At the r2SCAN level, H$_9$MnRa [P6$_3$/mmc] shows a hole mass (in the ab plane) of 14 m_e and a hole mass (along c) of 4.8 m_e.
According to r2SCAN, NaS$_4$SrV [P2$_1$/m] has a hole mass (along b) of 0.61 m_e, a hole mass (at 9° from [101]) of 2.0 m_e and a hole mass (at 4° from [10−1]) of 7.2 m_e.
At the r2SCAN level, CdNaP [Pnma] shows a hole mass (along b) of 0.33 m_e, a hole mass (along c) of 1.0 m_e and a hole mass (along a) of 1.1 m_e.
According to r²SCAN+U, PbFeF5 [C2/c] has a hole mass (at 13° from the normal to the bc plane) of 0.87 m_e, a hole mass (along b) of 1.6 m_e and a hole mass (at 13° from c) of 3.9 m_e.
At the r2SCAN level, Cs$_3$F$_6$Gd [I4/m] shows a hole mass (in the ab plane) of 10 m_e and a hole mass (along c) of 7.3 m_e.
According to r2SCAN, B$_2$Cr$_2$Ni [Immm] has a hole mass (along c) of 1.8 m_e, a hole mass (along a) of 1.8 m_e and a hole mass (along b) of 3.7 m_e.
According to r²SCAN+rVV10, TlAlThS4 [P21/m] has a hole mass (along b) of 0.29 m_e, a hole mass (at 2° from a) of 2.3 m_e and a hole mass (at 2° from the normal to the ab plane) of 11 m_e.
According to r²SCAN+rVV10, C18H24N2O4Pd [P-1] has a hole mass (at 3° from b) of 19 m_e.
According to r²SCAN+rVV10, BiCu$_2$InSe$_4$ [I$\bar{4}$2m] has a hole mass (in the ab plane) of 1.4 m_e and a hole mass (along c) of 1.5 m_e.
At the r²SCAN+rVV10 level, La$_2$NSb [Pnma] shows a hole mass (along b) of 0.11 m_e, a hole mass (along a) of 0.47 m_e and a hole mass (along c) of 5.5 m_e.
At the r²SCAN+rVV10 level, rubidium hexachlorotechnetate (Rb$_2$TcCl$_6$) [I4/mmm] shows a hole mass (in the ab plane) of 1.7 m_e.
At the r2SCAN level, ErNa$_2$S$_4$Sb [P2/m] shows a hole mass (at 5° from a) of 0.27 m_e, a hole mass (along b) of 1.5 m_e and a hole mass (at 5° from the normal to the ab plane) of 1.8 m_e.
According to r2SCAN, BeO$_4$RbV [Pna2$_1$] has a hole mass (along a) of 2.8 m_e and a hole mass (along c) of 28 m_e.
At the r²SCAN+U+rVV10 level, monoclinic KCaTiCl6 [C2/c, no. 15] shows a hole mass (at 4° from a) of 7.5 m_e, a hole mass (at 4° from the normal to the ab plane) of 39 m_e and a hole mass (along b) of 46 m_e.
At the r²SCAN+rVV10 level, C$_{10}$H$_{10}$N$_4$PtS$_4$ [P$\bar{1}$] shows a hole mass (at 5° from a) of 14 m_e.
According to r²SCAN+rVV10, zinc molybdenum oxide (ZnMoO$_4$) [C2/c] has a hole mass (at 20° from the normal to the bc plane) of 1.1 m_e, a hole mass (at 20° from c) of 1.6 m_e and a hole mass (along b) of 6.9 m_e.
At the r²SCAN+rVV10 level, Cl$_6$DyRb$_3$ [P2$_1$/c] shows a hole mass (at 4° from the normal to the ab plane) of 6.5 m_e, a hole mass (along b) of 17 m_e and a hole mass (at 4° from a) of 24 m_e.
At the r²SCAN+rVV10 level, C$_{18}$H$_{16}$ClN$_2$OP [P$\bar{1}$] shows a hole mass (at 9° from [110]) of 4.8 m_e and a hole mass (at 16° from the normal to the ab plane) of 23 m_e.
According to r2SCAN, As$_2$K$_2$O$_6$Zr [P$\bar{3}$m1] has a hole mass (in the ab plane) of 1.5 m_e and a hole mass (along c) of 1.9 m_e.
At the r2SCAN level, rubidium metavanadate (RbVO$_3$) [Pbcm] shows a hole mass (along a) of 2.6 m_e, a hole mass (along c) of 15 m_e and a hole mass (along b) of 22 m_e.
At the r2SCAN level, CsBC2F8 [P21/m] shows a hole mass (at 2° from a) of 4.5 m_e and a hole mass (along b) of 25 m_e.
According to r2SCAN, O$_7$Sc$_2$Zr$_2$ [C2/m] has a hole mass (along b) of 5.2 m_e, a hole mass (at 12° from [10−1]) of 5.4 m_e and a hole mass (along [101]) of 8.6 m_e.
According to r²SCAN+rVV10, BaSbO2At [Cmcm] has a hole mass (along c) of 1.4 m_e, a hole mass (along a) of 1.9 m_e and a hole mass (along b) of 12 m_e.
At the r2SCAN level, Br$_2$F$_6$NpTl$_3$ [P$\bar{3}$m1] shows a hole mass (in the ab plane) of 0.72 m_e and a hole mass (along c) of 0.36 m_e.
According to r2SCAN, monoclinic Sr2ErRuO6 [P2_1/c, no. 14] has a hole mass (along b) of 2.1 m_e and a hole mass (along a) of 2.4 m_e.
According to r2SCAN, Ac$_2$InO$_7$Sb [Imma] has a hole mass (along a) of 0.72 m_e, a hole mass (along b) of 1.6 m_e and a hole mass (along c) of 2.9 m_e.
According to r2SCAN, B$_{12}$H$_{12}$IK$_3$ [R$\bar{3}$m] has a hole mass (in the ab plane) of 2.8 m_e and a hole mass (along c) of 2.7 m_e.
According to r²SCAN+rVV10, Rb5GaBr6 [C2/m] has a hole mass (at 10° from the normal to the ab plane) of 4.8 m_e, a hole mass (at 10° from a) of 6.2 m_e and a hole mass (along b) of 29 m_e.
According to r²SCAN+rVV10, CClFY$_2$ [P3m1] has a hole mass (in the ab plane) of 2.6 m_e.
According to r²SCAN+rVV10, Ra$_3$S$_7$Th [Imm2] has a hole mass (along a) of 1.3 m_e, a hole mass (along b) of 1.8 m_e and a hole mass (along c) of 7.2 m_e.
According to r2SCAN, CsH2PO3Se [Cm] has a hole mass (at 2° from a) of 3.3 m_e, a hole mass (along b) of 3.8 m_e and a hole mass (at 2° from the normal to the ab plane) of 29 m_e.
At the r²SCAN+rVV10 level, CsLaTeCl2 [Cmcm] shows a hole mass (along a) of 7.2 m_e, a hole mass (along c) of 8.2 m_e and a hole mass (along b) of 47 m_e.